{"compound": "Al4Zn3Ba4Si16", "space_group": "P-43n", "method": "r2SCAN meta-GGA", "shear modulus [GPa]": 28, "Young's modulus E [GPa]": 73}